DFT results

Mg2Ti3AlS8 (R-3m), neutral Mg antisite on the Ti site (MgTi), 28-atom cell
functional: r2SCAN+D3(BJ)
DOS within ~0.4 eV of E_F: 0.317 states/eV per atom
spin polarization near the Fermi level: 91.63 %
net spin magnetization integrated over the cell: 4 μ_B
maximum local spin moment: 0.741 μ_B

thortveitite-type In2Ge2O7 (C2/m), Ag substituting for In, 1 in 6
functional: evGW0@r2SCAN
remark: doubtful
calculated largest E_g near the Fermi energy: 2.171 eV
experimental value: undoped In2Ge2O7 (C2/m): band gap 4.43 eV

Sn3Ge3STe5 (P1), neutral Sn-site vacancy (VSn) (next to 6 Te), 24-atom cell, from the pure elements
functional: SevenNet-l3i5 (machine-learned potential)
remark: doubtful
formation enthalpy: 0.71 eV

ordered CdS0.4Se0.6 (Cm), neutral Se-site vacancy (VSe) (site 2 of 3), 30-atom cell
functional: DD-r2SCANH
calculated largest E_g near the Fermi energy: 1.936 eV
calculated HOMO-LUMO energy gap ΔE_HL: 1.936 eV